IrRh2Al3 (Cmmm) by r2SCAN (remark: doubtful) → density of states within about 0.4 eV of the Fermi level 0.255 states/eV per atom
TiPt3Si3Ge (Pm) by LDA → density of states within about 0.4 eV of the Fermi level 0.505 states/eV per atom